## Mn3Cr3W2O16 [P1]
r2SCAN+U results
formation energy relative to the convex hull: 100 meV atom⁻¹
ρ_calc: 5.83 g cm⁻³

## CsPbRhCl6 [P312]
r2SCAN+rVV10 results
minimum Rh–Cl interatomic distance: 2.36 Å
minimum Pb–Cl interatomic distance: 2.88 Å
minimum Cs–Cl interatomic distance: 3.41 Å

## C18H10CrO5 [P-1]
r2SCAN+rVV10 results
mean atomic volume: 10.4 Å3/atom

## Zr2AuZn3 [Fmmm]
r2SCAN meta-GGA results
mean atomic volume: 17.4 Å3/atom

## NaLiSc2F8 [Cmmm]
HSE06 hybrid DFT results
calculated band gap: 8.46 eV

## Co3Mn3S8 [R-3m]
r2SCAN meta-GGA results
average Bader charge of Co: 0.84 e
average Bader charge of Mn: 1.24 e
average Bader charge of S: -0.78 e

## Ba2AgGaSe5 [Cmc21]
r2SCAN+rVV10 results
minimum Ga–Se interatomic distance: 2.37 Å
distance between nearest selenium atoms: 2.45 Å
minimum Ag–Se interatomic distance: 2.76 Å
minimum Ba–Se interatomic distance: 3.18 Å

## TmIr2 [Fd-3m]
r2SCAN meta-GGA results
C11: 323 GPa
C12: 174 GPa
C44: 116 GPa